Relaxed structures from a DFT study of these cases:
- the etch step (*Ge)2(*GeH)SiH + H2O2(g) → (*Ge)(*GeH)SiH(OH) + *Ge(OH) (H2O2 breaking the Si-Ge back bond) on Si0.5Ge0.5(100)-(2×1), with one H on each dimer atom
- the etch step H2O2(g) → H2O (near the surface, with no covalent bond to it) + O (on a further Si and a further Si), with the surface's Si-Si parted (the first reaction of H2O2 near the Si-Ge back bond of (*Ge)2(*GeH)SiH) on Si0.5Ge0.5(100)-(2×1), with one H on each dimer atom

They can include metastable forms, forms that only their symmetry keeps from distorting, and reference structures, such as a clean host or a free molecule. Many lattices were held, and may come from another functional. Learned potentials proposed many of the starting structures, and made any amorphous part.

A slab (28 Ge, 26 H, 2 O and 28 Si atoms), relaxed in r2SCAN+rVV10 with the first 32 atoms held:
84
Lattice="11.0667 0 0 0 11.0667 0 0 0 25" pbc="T T F"
H 3.598 0.842 6.015
H 9.121 0.841 6.005
H 4.704 1.916 6.021
H 10.257 1.954 6.036
H 0.807 3.582 6.037
H 6.372 3.599 6.016
H 1.93 4.685 6.029
H 7.483 4.721 6.046
H 9.133 6.326 6.044
H 3.584 6.371 6
H 4.724 7.489 6.036
H 10.237 7.505 6.044
H 0.831 9.102 6.049
H 6.342 9.119 6.042
H 1.928 10.234 6.016
H 7.467 10.225 6.018
Ge 2.767 0 6.959
Ge 8.3 0 6.959
Si 0 2.767 6.959
Ge 5.533 2.767 6.959
Ge 2.767 5.533 6.959
Si 8.3 5.533 6.959
Si 0 8.3 6.959
Si 5.533 8.3 6.959
Si 1.383 1.383 8.343
Ge 6.917 1.383 8.343
Si 4.15 4.15 8.343
Ge 9.683 4.15 8.343
Si 1.383 6.917 8.343
Si 6.917 6.917 8.343
Ge 4.15 9.683 8.343
Ge 9.683 9.683 8.343
Si 2.723 2.808 9.675
Si 0.054 5.512 9.706
Ge 5.53 5.537 9.728
Ge 2.752 8.28 9.745
Si 8.257 8.3 9.69
Si 5.55 11.047 9.719
Ge 11.065 0.046 9.765
Ge 8.331 2.744 9.791
Ge 4.117 1.385 10.993
Ge 9.669 6.901 10.993
Si 1.369 4.128 11.138
Si 6.935 4.169 11.068
Si 1.396 9.702 11.066
Si 9.716 1.402 11.235
Ge 4.154 6.92 11.233
Ge 6.905 9.663 11.176
Ge 5.537 2.778 12.373
Si 8.28 5.546 12.368
Ge 11.06 8.32 12.38
Si 2.769 11.053 12.366
Si 0.039 2.766 12.583
Ge 2.723 5.492 12.633
Ge 8.344 11.058 12.64
Si 5.533 8.304 12.652
Si 1.451 1.282 13.825
Ge 6.835 1.437 13.94
Ge 9.634 4.235 13.858
Si 6.984 6.837 13.854
Si 9.784 9.614 13.922
Si 4.078 9.77 13.85
Ge 4.234 4.087 13.959
Ge 1.293 6.987 13.958
Si 5.005 0.443 15.119
Ge 3.268 2.165 15.134
Si 6.071 5.082 15.136
Si 10.512 6.058 15.131
Ge 8.79 7.792 15.129
Si 0.508 10.595 15.086
Ge 7.782 3.324 15.171
Ge 2.266 8.878 15.156
H 5.345 0.041 16.515
O 2.688 5.422 16.511
H 5.74 5.49 16.53
H 10.8 5.65 16.545
H 0.157 11.021 16.472
H 2.837 2.5 16.593
H 8.201 2.976 16.618
H 8.369 8.156 16.57
H 2.669 8.542 16.607
H 2.75 4.473 16.714
H 1.245 6.103 17.513
O 2.169 5.94 17.766

A slab (28 Ge, 26 H, 2 O and 28 Si atoms), relaxed in r2SCAN+rVV10 with the first 32 atoms held:
84
Lattice="11.0667 0 0 0 11.0667 0 0 0 25" pbc="T T F"
H 3.598 0.842 6.015
H 9.121 0.841 6.005
H 4.704 1.916 6.021
H 10.257 1.954 6.036
H 0.807 3.582 6.037
H 6.372 3.599 6.016
H 1.93 4.685 6.029
H 7.483 4.721 6.046
H 9.133 6.326 6.044
H 3.584 6.371 6
H 4.724 7.489 6.036
H 10.237 7.505 6.044
H 0.831 9.102 6.049
H 6.342 9.119 6.042
H 1.928 10.234 6.016
H 7.467 10.225 6.018
Ge 2.767 0 6.959
Ge 8.3 0 6.959
Si 0 2.767 6.959
Ge 5.533 2.767 6.959
Ge 2.767 5.533 6.959
Si 8.3 5.533 6.959
Si 0 8.3 6.959
Si 5.533 8.3 6.959
Si 1.383 1.383 8.343
Ge 6.917 1.383 8.343
Si 4.15 4.15 8.343
Ge 9.683 4.15 8.343
Si 1.383 6.917 8.343
Si 6.917 6.917 8.343
Ge 4.15 9.683 8.343
Ge 9.683 9.683 8.343
Si 2.723 2.811 9.675
Si 0.057 5.513 9.706
Ge 5.531 5.533 9.729
Ge 2.754 8.277 9.746
Si 8.258 8.299 9.688
Si 5.549 11.048 9.718
Ge 0 0.045 9.764
Ge 8.33 2.745 9.793
Ge 4.118 1.389 10.991
Ge 9.669 6.899 10.992
Si 1.375 4.134 11.142
Si 6.933 4.166 11.074
Si 1.396 9.7 11.064
Si 9.721 1.406 11.233
Ge 4.153 6.91 11.234
Ge 6.904 9.662 11.171
Ge 5.53 2.781 12.384
Si 8.283 5.541 12.368
Ge 11.06 8.318 12.38
Si 2.769 11.054 12.359
Si 0.043 2.776 12.582
Si 5.535 8.293 12.643
Ge 8.345 11.059 12.627
Ge 2.729 5.487 12.655
Si 1.457 1.29 13.816
Si 6.985 6.832 13.849
Si 4.087 9.767 13.831
Ge 6.842 1.431 13.93
Ge 9.645 4.243 13.863
Si 9.775 9.615 13.91
Ge 4.231 4.076 13.995
Ge 1.283 6.982 13.969
Si 5.02 0.426 15.104
Ge 3.278 2.135 15.146
Si 6.091 5.069 15.138
Ge 8.784 7.796 15.121
Ge 2.249 8.908 15.12
Si 0.49 10.615 15.065
Ge 7.796 3.311 15.162
Si 10.503 6.063 15.16
H 5.362 0.008 16.496
H 5.806 5.471 16.542
H 0.154 11.028 16.46
H 2.861 2.365 16.624
H 8.21 2.961 16.611
H 10.779 5.685 16.572
H 8.349 8.175 16.555
H 2.642 8.661 16.603
O 3.177 6.038 16.737
O 2.222 4.942 16.81
H 2.779 4.254 17.205
H 2.676 6.736 17.186

A slab (28 Ge, 26 H, 2 O and 28 Si atoms), relaxed in r2SCAN+rVV10 with the first 32 atoms held:
84
Lattice="11.0667 0 0 0 11.0667 0 0 0 25" pbc="T T F"
H 3.598 0.842 6.015
H 9.121 0.841 6.005
H 4.704 1.916 6.021
H 10.257 1.954 6.036
H 0.807 3.582 6.037
H 6.372 3.599 6.016
H 1.93 4.685 6.029
H 7.483 4.721 6.046
H 9.133 6.326 6.044
H 3.584 6.371 6
H 4.724 7.489 6.036
H 10.237 7.505 6.044
H 0.831 9.102 6.049
H 6.342 9.119 6.042
H 1.928 10.234 6.016
H 7.467 10.225 6.018
Ge 2.767 0 6.959
Ge 8.3 0 6.959
Si 0 2.767 6.959
Ge 5.533 2.767 6.959
Ge 2.767 5.533 6.959
Si 8.3 5.533 6.959
Si 0 8.3 6.959
Si 5.533 8.3 6.959
Si 1.383 1.383 8.343
Ge 6.917 1.383 8.343
Si 4.15 4.15 8.343
Ge 9.683 4.15 8.343
Si 1.383 6.917 8.343
Si 6.917 6.917 8.343
Ge 4.15 9.683 8.343
Ge 9.683 9.683 8.343
Si 2.721 2.809 9.673
Si 0.053 5.512 9.706
Ge 5.536 5.531 9.726
Ge 2.754 8.279 9.747
Si 8.258 8.3 9.688
Si 5.55 11.047 9.718
Ge 11.065 0.047 9.765
Ge 8.334 2.741 9.794
Ge 4.115 1.386 10.987
Ge 9.664 6.897 10.992
Si 1.363 4.123 11.138
Si 6.939 4.167 11.072
Si 1.398 9.705 11.065
Si 9.722 1.403 11.24
Ge 4.162 6.917 11.228
Ge 6.908 9.666 11.173
Ge 5.534 2.777 12.37
Si 8.283 5.542 12.375
Ge 11.052 8.325 12.37
Si 2.768 11.058 12.366
Si 0.039 2.766 12.598
Ge 2.725 5.486 12.62
Si 5.541 8.304 12.646
Ge 8.345 11.06 12.641
Si 1.468 1.292 13.836
Si 4.089 9.775 13.836
Ge 6.827 1.431 13.938
Ge 9.642 4.242 13.878
Si 6.99 6.842 13.854
Ge 1.28 6.977 13.931
Si 9.777 9.607 13.925
Ge 4.22 4.074 13.958
Si 4.999 0.445 15.118
Si 6.054 5.089 15.12
Ge 8.801 7.78 15.141
Ge 2.279 8.858 15.124
Si 0.525 10.574 15.061
Ge 3.271 2.171 15.168
Ge 7.764 3.333 15.154
Si 10.531 6.05 15.162
H 5.349 0.02 16.505
O 11.047 2.757 16.478
H 5.72 5.489 16.518
H 0.19 10.974 16.468
H 2.865 2.506 16.618
H 8.104 2.979 16.631
H 10.881 5.666 16.557
H 8.365 8.165 16.573
H 2.676 8.53 16.581
H 0.172 1.824 16.671
H 9.609 3.271 17.578
O 10.56 3.204 17.771

A slab (28 Ge, 26 H, 2 O and 28 Si atoms), relaxed in r2SCAN+rVV10 with the first 32 atoms held:
84
Lattice="11.0667 0 0 0 11.0667 0 0 0 25" pbc="T T F"
H 3.598 0.842 6.015
H 9.121 0.841 6.005
H 4.704 1.916 6.021
H 10.257 1.954 6.036
H 0.807 3.582 6.037
H 6.372 3.599 6.016
H 1.93 4.685 6.029
H 7.483 4.721 6.046
H 9.133 6.326 6.044
H 3.584 6.371 6
H 4.724 7.489 6.036
H 10.237 7.505 6.044
H 0.831 9.102 6.049
H 6.342 9.119 6.042
H 1.928 10.234 6.016
H 7.467 10.225 6.018
Ge 2.767 0 6.959
Ge 8.3 0 6.959
Si 0 2.767 6.959
Ge 5.533 2.767 6.959
Ge 2.767 5.533 6.959
Si 8.3 5.533 6.959
Si 0 8.3 6.959
Si 5.533 8.3 6.959
Si 1.383 1.383 8.343
Ge 6.917 1.383 8.343
Si 4.15 4.15 8.343
Ge 9.683 4.15 8.343
Si 1.383 6.917 8.343
Si 6.917 6.917 8.343
Ge 4.15 9.683 8.343
Ge 9.683 9.683 8.343
Si 2.725 2.803 9.672
Si 0.051 5.518 9.689
Ge 5.537 5.532 9.725
Ge 2.753 8.285 9.748
Si 8.252 8.304 9.692
Si 5.538 11.05 9.733
Ge 0.002 0.044 9.767
Ge 8.346 2.731 9.79
Ge 4.086 1.374 11.022
Ge 9.656 6.884 10.979
Si 1.376 4.146 11.105
Si 6.945 4.155 11.052
Si 1.385 9.696 11.078
Si 9.741 1.404 11.249
Ge 4.168 6.932 11.225
Ge 6.909 9.673 11.187
Ge 5.559 2.76 12.358
Si 8.274 5.531 12.363
Ge 11.059 8.28 12.362
Si 2.715 11.048 12.425
Si 0.057 2.818 12.563
Ge 2.747 5.48 12.601
Si 5.525 8.321 12.665
Ge 8.368 11.055 12.658
Si 6.976 6.828 13.834
Ge 6.837 1.419 13.945
Si 1.538 1.472 13.852
Ge 4.289 4.112 13.922
Ge 9.638 4.239 13.865
Ge 1.291 6.935 13.927
Si 9.746 9.508 13.907
Si 4.055 9.778 13.885
Si 4.997 0.467 15.136
O 0.642 0.738 15.052
Si 6.086 5.094 15.12
Ge 8.769 7.719 15.123
Ge 3.357 2.271 15.163
Ge 7.777 3.322 15.16
Si 10.527 6.028 15.16
Ge 2.29 8.768 15.18
Si 0.329 10.217 15.392
H 0.224 2.116 16.306
H 5.361 0.058 16.524
H 5.719 5.498 16.508
H 8.348 8.147 16.547
H 2.892 2.613 16.59
H 8.178 2.985 16.622
H 10.859 5.68 16.566
H 2.774 8.317 16.577
O 0.193 3.013 16.669
H 10.942 10.181 16.811
H 10.364 3.11 17.008

A slab (28 Ge, 26 H, 2 O and 28 Si atoms), relaxed in r2SCAN+rVV10 with the first 32 atoms held:
84
Lattice="11.0667 0 0 0 11.0667 0 0 0 25" pbc="T T F"
H 3.598 0.842 6.015
H 9.121 0.841 6.005
H 4.704 1.916 6.021
H 10.257 1.954 6.036
H 0.807 3.582 6.037
H 6.372 3.599 6.016
H 1.93 4.685 6.029
H 7.483 4.721 6.046
H 9.133 6.326 6.044
H 3.584 6.371 6
H 4.724 7.489 6.036
H 10.237 7.505 6.044
H 0.831 9.102 6.049
H 6.342 9.119 6.042
H 1.928 10.234 6.016
H 7.467 10.225 6.018
Ge 2.767 0 6.959
Ge 8.3 0 6.959
Si 0 2.767 6.959
Ge 5.533 2.767 6.959
Ge 2.767 5.533 6.959
Si 8.3 5.533 6.959
Si 0 8.3 6.959
Si 5.533 8.3 6.959
Si 1.383 1.383 8.343
Ge 6.917 1.383 8.343
Si 4.15 4.15 8.343
Ge 9.683 4.15 8.343
Si 1.383 6.917 8.343
Si 6.917 6.917 8.343
Ge 4.15 9.683 8.343
Ge 9.683 9.683 8.343
Si 2.724 2.807 9.675
Si 0.055 5.51 9.705
Ge 5.534 5.533 9.726
Ge 2.753 8.28 9.746
Si 8.257 8.3 9.69
Si 5.549 11.047 9.719
Ge 0 0.045 9.765
Ge 8.335 2.741 9.793
Ge 4.113 1.382 10.994
Ge 9.667 6.897 10.991
Si 1.364 4.12 11.139
Si 6.937 4.165 11.068
Si 1.399 9.705 11.068
Si 9.722 1.402 11.239
Ge 4.161 6.921 11.227
Ge 6.908 9.667 11.175
Ge 5.539 2.772 12.371
Si 8.277 5.545 12.368
Ge 11.054 8.324 12.372
Si 2.761 11.061 12.377
Si 0.04 2.762 12.599
Ge 2.726 5.488 12.617
Si 5.535 8.308 12.648
Ge 8.348 11.06 12.644
Si 6.984 6.842 13.85
Si 4.081 9.773 13.845
Si 1.45 1.284 13.856
Ge 6.838 1.438 13.943
Ge 9.625 4.234 13.861
Ge 1.296 6.987 13.936
Si 9.789 9.614 13.925
Ge 4.23 4.082 13.951
Si 5.009 0.443 15.117
Ge 3.277 2.169 15.143
Si 6.063 5.086 15.123
Si 10.515 6.066 15.122
Ge 8.787 7.797 15.131
Ge 2.266 8.876 15.14
Si 0.505 10.59 15.103
Ge 7.771 3.329 15.183
O 0.021 2.768 16.41
H 5.354 0.032 16.509
H 5.71 5.502 16.512
H 10.849 5.667 16.53
H 0.161 10.978 16.498
H 2.924 2.521 16.617
H 8.166 2.997 16.637
H 10.919 3.715 16.555
H 8.367 8.155 16.574
H 2.676 8.521 16.588
H 1.415 2.273 17.577
O 0.459 2.366 17.736

A slab (28 Ge, 26 H, 2 O and 28 Si atoms), relaxed in r2SCAN+rVV10 with the first 32 atoms held:
84
Lattice="11.0667 0 0 0 11.0667 0 0 0 25" pbc="T T F"
H 3.598 0.842 6.015
H 9.121 0.841 6.005
H 4.704 1.916 6.021
H 10.257 1.954 6.036
H 0.807 3.582 6.037
H 6.372 3.599 6.016
H 1.93 4.685 6.029
H 7.483 4.721 6.046
H 9.133 6.326 6.044
H 3.584 6.371 6
H 4.724 7.489 6.036
H 10.237 7.505 6.044
H 0.831 9.102 6.049
H 6.342 9.119 6.042
H 1.928 10.234 6.016
H 7.467 10.225 6.018
Ge 2.767 0 6.959
Ge 8.3 0 6.959
Si 0 2.767 6.959
Ge 5.533 2.767 6.959
Ge 2.767 5.533 6.959
Si 8.3 5.533 6.959
Si 0 8.3 6.959
Si 5.533 8.3 6.959
Si 1.383 1.383 8.343
Ge 6.917 1.383 8.343
Si 4.15 4.15 8.343
Ge 9.683 4.15 8.343
Si 1.383 6.917 8.343
Si 6.917 6.917 8.343
Ge 4.15 9.683 8.343
Ge 9.683 9.683 8.343
Si 2.723 2.809 9.675
Si 0.054 5.512 9.706
Ge 5.532 5.534 9.729
Ge 2.753 8.279 9.746
Si 8.258 8.299 9.689
Si 5.55 11.046 9.718
Ge 11.065 0.046 9.765
Ge 8.332 2.742 9.792
Ge 4.117 1.386 10.99
Ge 9.668 6.9 10.993
Si 1.367 4.127 11.14
Si 6.937 4.166 11.071
Si 1.395 9.701 11.064
Si 9.717 1.401 11.237
Ge 4.156 6.917 11.232
Ge 6.907 9.664 11.174
Ge 5.533 2.779 12.375
Si 8.283 5.542 12.37
Ge 11.06 8.318 12.378
Si 2.768 11.053 12.362
Si 0.036 2.767 12.587
Ge 2.719 5.493 12.634
Si 5.536 8.303 12.648
Ge 8.345 11.056 12.643
Si 1.45 1.279 13.823
Si 4.079 9.77 13.842
Ge 6.83 1.434 13.94
Ge 9.639 4.243 13.868
Si 6.992 6.841 13.851
Si 9.781 9.604 13.923
Ge 4.221 4.081 13.965
Ge 1.282 6.98 13.959
Si 5.001 0.439 15.117
Ge 3.264 2.16 15.136
Si 6.074 5.076 15.117
Ge 8.799 7.78 15.139
Ge 2.263 8.878 15.139
Si 0.504 10.593 15.082
Ge 7.784 3.318 15.171
Si 10.526 6.047 15.167
H 5.341 0.029 16.511
H 5.731 5.498 16.513
O 2.669 5.584 16.531
H 0.164 11.011 16.474
H 2.828 2.448 16.602
H 8.182 2.979 16.626
H 10.852 5.645 16.563
H 8.36 8.163 16.57
H 2.674 8.567 16.596
H 3.543 5.943 16.751
H 2.48 3.96 17.469
O 2.35 4.88 17.762

A slab (28 Ge, 26 H, 2 O and 28 Si atoms), relaxed in r2SCAN+rVV10 with the first 32 atoms held:
84
Lattice="11.0667 0 0 0 11.0667 0 0 0 25" pbc="T T F"
H 3.598 0.842 6.015
H 9.121 0.841 6.005
H 4.704 1.916 6.021
H 10.257 1.954 6.036
H 0.807 3.582 6.037
H 6.372 3.599 6.016
H 1.93 4.685 6.029
H 7.483 4.721 6.046
H 9.133 6.326 6.044
H 3.584 6.371 6
H 4.724 7.489 6.036
H 10.237 7.505 6.044
H 0.831 9.102 6.049
H 6.342 9.119 6.042
H 1.928 10.234 6.016
H 7.467 10.225 6.018
Ge 2.767 0 6.959
Ge 8.3 0 6.959
Si 0 2.767 6.959
Ge 5.533 2.767 6.959
Ge 2.767 5.533 6.959
Si 8.3 5.533 6.959
Si 0 8.3 6.959
Si 5.533 8.3 6.959
Si 1.383 1.383 8.343
Ge 6.917 1.383 8.343
Si 4.15 4.15 8.343
Ge 9.683 4.15 8.343
Si 1.383 6.917 8.343
Si 6.917 6.917 8.343
Ge 4.15 9.683 8.343
Ge 9.683 9.683 8.343
Si 2.724 2.807 9.674
Si 0.056 5.511 9.705
Ge 5.533 5.533 9.73
Ge 2.753 8.279 9.745
Si 8.257 8.3 9.689
Si 5.549 11.047 9.718
Ge 11.065 0.046 9.766
Ge 8.331 2.743 9.793
Ge 4.118 1.387 10.993
Ge 9.667 6.898 10.989
Si 1.37 4.126 11.138
Si 6.934 4.164 11.074
Si 1.397 9.703 11.065
Si 9.717 1.401 11.238
Ge 4.157 6.917 11.232
Ge 6.906 9.665 11.173
Ge 5.529 2.781 12.382
Si 8.284 5.54 12.368
Ge 11.053 8.323 12.373
Si 2.769 11.055 12.365
Si 0.041 2.766 12.585
Ge 2.729 5.486 12.632
Si 5.537 8.303 12.649
Ge 8.34 11.058 12.642
Si 1.461 1.289 13.827
Si 6.993 6.841 13.848
Si 4.089 9.779 13.845
Ge 6.826 1.432 13.944
Ge 9.641 4.237 13.863
Ge 1.278 6.974 13.942
Si 9.777 9.609 13.922
Ge 4.216 4.074 13.979
Si 4.99 0.455 15.13
Si 6.081 5.071 15.108
Ge 8.796 7.784 15.134
Ge 2.252 8.888 15.113
Si 0.497 10.606 15.078
Ge 3.249 2.175 15.174
Ge 7.788 3.315 15.167
Si 10.519 6.048 15.158
H 5.344 0.03 16.516
H 5.791 5.499 16.517
O 2.817 5.61 16.489
H 0.162 11.014 16.473
H 2.81 2.512 16.612
H 8.19 2.984 16.623
H 10.844 5.655 16.556
H 8.36 8.162 16.568
H 2.651 8.549 16.58
H 2.662 6.54 16.726
H 4.307 5.058 17.503
O 3.364 5.096 17.734

A slab (28 Ge, 26 H, 2 O and 28 Si atoms), relaxed in r2SCAN+rVV10 with the first 32 atoms held:
84
Lattice="11.0667 0 0 0 11.0667 0 0 0 25" pbc="T T F"
H 3.598 0.842 6.015
H 9.121 0.841 6.005
H 4.704 1.916 6.021
H 10.257 1.954 6.036
H 0.807 3.582 6.037
H 6.372 3.599 6.016
H 1.93 4.685 6.029
H 7.483 4.721 6.046
H 9.133 6.326 6.044
H 3.584 6.371 6
H 4.724 7.489 6.036
H 10.237 7.505 6.044
H 0.831 9.102 6.049
H 6.342 9.119 6.042
H 1.928 10.234 6.016
H 7.467 10.225 6.018
Ge 2.767 0 6.959
Ge 8.3 0 6.959
Si 0 2.767 6.959
Ge 5.533 2.767 6.959
Ge 2.767 5.533 6.959
Si 8.3 5.533 6.959
Si 0 8.3 6.959
Si 5.533 8.3 6.959
Si 1.383 1.383 8.343
Ge 6.917 1.383 8.343
Si 4.15 4.15 8.343
Ge 9.683 4.15 8.343
Si 1.383 6.917 8.343
Si 6.917 6.917 8.343
Ge 4.15 9.683 8.343
Ge 9.683 9.683 8.343
Si 2.722 2.808 9.675
Si 0.054 5.511 9.706
Ge 5.534 5.533 9.729
Ge 2.753 8.279 9.746
Si 8.258 8.299 9.689
Si 5.549 11.047 9.718
Ge 11.065 0.047 9.765
Ge 8.332 2.743 9.794
Ge 4.116 1.385 10.991
Ge 9.665 6.896 10.993
Si 1.363 4.123 11.139
Si 6.937 4.167 11.073
Si 1.397 9.704 11.065
Si 9.72 1.404 11.239
Ge 4.159 6.918 11.23
Ge 6.907 9.665 11.172
Ge 5.534 2.777 12.375
Si 8.285 5.538 12.375
Ge 11.055 8.321 12.371
Si 2.77 11.054 12.366
Si 0.038 2.765 12.598
Ge 2.723 5.486 12.623
Si 5.54 8.304 12.647
Ge 8.345 11.06 12.64
Si 1.467 1.289 13.833
Si 4.088 9.772 13.841
Ge 6.828 1.43 13.941
Ge 9.642 4.239 13.881
Si 6.989 6.84 13.851
Ge 1.282 6.976 13.94
Si 9.776 9.605 13.921
Ge 4.218 4.074 13.962
Si 4.999 0.444 15.121
Si 6.054 5.088 15.121
Ge 8.797 7.781 15.138
Ge 2.278 8.861 15.13
Si 0.521 10.573 15.059
Ge 3.267 2.17 15.169
Ge 7.764 3.332 15.157
Si 10.527 6.051 15.163
O 11.037 2.759 16.435
H 5.354 0.02 16.506
H 5.723 5.494 16.518
H 0.184 10.972 16.467
H 0.133 1.814 16.598
H 2.856 2.501 16.618
H 8.102 2.983 16.635
H 10.87 5.671 16.56
H 8.362 8.164 16.571
H 2.67 8.538 16.589
H 9.625 3.275 17.567
O 10.578 3.186 17.745

A slab (28 Ge, 26 H, 2 O and 28 Si atoms), relaxed in r2SCAN+rVV10 with the first 32 atoms held:
84
Lattice="11.0667 0 0 0 11.0667 0 0 0 25" pbc="T T F"
H 3.598 0.842 6.015
H 9.121 0.841 6.005
H 4.704 1.916 6.021
H 10.257 1.954 6.036
H 0.807 3.582 6.037
H 6.372 3.599 6.016
H 1.93 4.685 6.029
H 7.483 4.721 6.046
H 9.133 6.326 6.044
H 3.584 6.371 6
H 4.724 7.489 6.036
H 10.237 7.505 6.044
H 0.831 9.102 6.049
H 6.342 9.119 6.042
H 1.928 10.234 6.016
H 7.467 10.225 6.018
Ge 2.767 0 6.959
Ge 8.3 0 6.959
Si 0 2.767 6.959
Ge 5.533 2.767 6.959
Ge 2.767 5.533 6.959
Si 8.3 5.533 6.959
Si 0 8.3 6.959
Si 5.533 8.3 6.959
Si 1.383 1.383 8.343
Ge 6.917 1.383 8.343
Si 4.15 4.15 8.343
Ge 9.683 4.15 8.343
Si 1.383 6.917 8.343
Si 6.917 6.917 8.343
Ge 4.15 9.683 8.343
Ge 9.683 9.683 8.343
Si 2.717 2.819 9.667
Si 0.051 5.514 9.705
Ge 5.532 5.537 9.742
Si 8.262 8.3 9.687
Si 5.552 11.044 9.716
Ge 0.007 0.026 9.759
Ge 8.328 2.749 9.79
Ge 2.75 8.278 9.751
Ge 4.112 1.393 10.966
Ge 9.695 6.927 10.997
Si 1.368 4.14 11.137
Si 6.954 4.179 11.092
Si 1.392 9.69 11.084
Si 9.705 1.375 11.204
Ge 4.14 6.915 11.246
Ge 6.907 9.655 11.17
Si 2.775 11.065 12.347
Ge 5.517 2.785 12.359
Si 8.291 5.614 12.383
Ge 11.061 8.318 12.432
Si 0.058 2.712 12.528
Si 5.537 8.297 12.646
Ge 8.346 11.046 12.635
Ge 2.682 5.514 12.666
Ge 9.496 4.044 13.731
Si 1.454 1.272 13.821
Si 4.098 9.79 13.811
Ge 6.771 1.383 13.903
Si 6.984 6.856 13.891
Ge 4.2 4.075 13.951
Ge 1.267 6.997 14.047
Si 9.757 9.612 13.953
Si 4.966 0.439 15.116
Ge 7.674 3.251 15.134
Si 6.04 5.071 15.117
Ge 2.307 8.92 15.102
Si 0.512 10.594 15.083
Ge 3.243 2.173 15.153
O 10.426 4.878 15.176
Ge 8.708 7.857 15.229
Si 10.735 6.655 15.849
H 10.361 4.317 15.965
H 5.343 0.021 16.498
H 8.254 2.955 16.54
H 5.723 5.454 16.523
H 0.134 7.982 16.479
H 8.079 8.47 16.507
H 0.193 11.036 16.472
H 2.805 2.516 16.596
H 2.734 8.619 16.558
O 10.848 5.788 17.286
H 0.033 6.349 18.025

A slab (28 Ge, 26 H, 2 O and 28 Si atoms), relaxed in r2SCAN+rVV10 with the first 32 atoms held:
84
Lattice="11.0667 0 0 0 11.0667 0 0 0 25" pbc="T T F"
H 3.598 0.842 6.015
H 9.121 0.841 6.005
H 4.704 1.916 6.021
H 10.257 1.954 6.036
H 0.807 3.582 6.037
H 6.372 3.599 6.016
H 1.93 4.685 6.029
H 7.483 4.721 6.046
H 9.133 6.326 6.044
H 3.584 6.371 6
H 4.724 7.489 6.036
H 10.237 7.505 6.044
H 0.831 9.102 6.049
H 6.342 9.119 6.042
H 1.928 10.234 6.016
H 7.467 10.225 6.018
Ge 2.767 0 6.959
Ge 8.3 0 6.959
Si 0 2.767 6.959
Ge 5.533 2.767 6.959
Ge 2.767 5.533 6.959
Si 8.3 5.533 6.959
Si 0 8.3 6.959
Si 5.533 8.3 6.959
Si 1.383 1.383 8.343
Ge 6.917 1.383 8.343
Si 4.15 4.15 8.343
Ge 9.683 4.15 8.343
Si 1.383 6.917 8.343
Si 6.917 6.917 8.343
Ge 4.15 9.683 8.343
Ge 9.683 9.683 8.343
Si 2.714 2.812 9.666
Si 0.052 5.514 9.705
Ge 5.555 5.522 9.721
Ge 2.749 8.28 9.746
Si 8.259 8.293 9.689
Si 5.553 11.043 9.717
Ge 11.063 0.047 9.778
Ge 8.332 2.747 9.797
Ge 4.106 1.386 10.966
Ge 9.636 6.862 10.999
Si 1.353 4.121 11.135
Si 6.948 4.169 11.094
Si 1.382 9.683 11.085
Si 9.722 1.423 11.248
Ge 4.189 6.927 11.198
Ge 6.918 9.66 11.17
Si 2.76 0 12.351
Ge 5.524 2.763 12.357
Si 8.287 5.529 12.434
Ge 10.975 8.314 12.389
Si 0.018 2.804 12.623
Ge 2.783 5.456 12.568
Si 5.552 8.297 12.647
Ge 8.351 11.061 12.63
Si 1.462 1.31 13.817
Ge 1.481 7.118 13.797
Si 4.129 9.822 13.806
Ge 6.814 1.41 13.909
Si 6.997 6.862 13.89
Ge 4.244 4.076 13.961
Ge 9.634 4.253 13.969
Si 9.766 9.628 13.957
Si 5.004 0.467 15.113
Ge 7.738 3.264 15.142
Si 6.078 5.066 15.133
Ge 2.331 8.977 15.102
Si 0.517 10.626 15.071
Ge 3.261 2.182 15.153
Ge 8.734 7.887 15.226
O 0.631 6.228 15.26
Si 9.927 5.844 15.811
H 1.17 6.29 16.064
H 8.56 5.38 16.358
H 5.355 0.027 16.494
H 5.703 5.446 16.526
H 2.693 8.479 16.523
H 8.068 8.459 16.506
H 0.199 11.019 16.475
H 2.825 2.523 16.596
H 8.107 2.882 16.594
O 10.706 5.633 17.287
H 10.1 5.347 17.975
